Computed values

KNbO3 (No. 38)
functional: HSE06
calculated direct gap Eg^dir: 4.36 eV

Au3P3H4 (No. 24)
functional: r2SCAN
calculated direct gap Eg^dir: 0.76 eV

ordered WTe0.5Se0.5S (No. 31)
functional: vdW-DF3-opt2
calculated direct gap Eg^dir: 1.19 eV

SrTa4O11 (No. 65)
functional: r2SCAN
calculated direct gap Eg^dir: 2.99 eV

NO3Br (No. 36)
functional: HSE06
calculated direct gap Eg^dir: 3.71 eV

cubic perovskite KNiF3
functional: r2SCAN+rVV10
calculated direct gap Eg^dir: 3.28 eV
measured: band gap = 6.2 eV (cubic perovskite, approximate value)

MgTa2S6 (No. 12)
functional: r2SCAN
calculated direct gap Eg^dir: 0.15 eV

K2NaIrF6 (No. 225)
functional: HSE06
calculated direct gap Eg^dir: 4.64 eV

Na2HgSnSe4 (No. 31)
functional: HSE06
calculated direct gap Eg^dir: 1.65 eV

LaTaO4 (No. 13)
functional: HSE06
calculated direct gap Eg^dir: 5.83 eV

CuAlGeSe4 (No. 82)
functional: HSE06
calculated direct gap Eg^dir: 2.17 eV

LuCuO2 (R-3m)
functional: HSE06
calculated direct gap Eg^dir: 4.08 eV